DFT results

La2Sc3N5 [Immm, No. 71]
functional: GGA-PBEsol
density: 5.871 g/cm³
mean distance to the nearest neighbour: 2.282 Å
lattice constant a: 3.324 Å
lattice constant b: 4.694 Å
lattice constant c: 17.50 Å
mean distance from the La site to its 6 nearest neighbours: 2.562 Å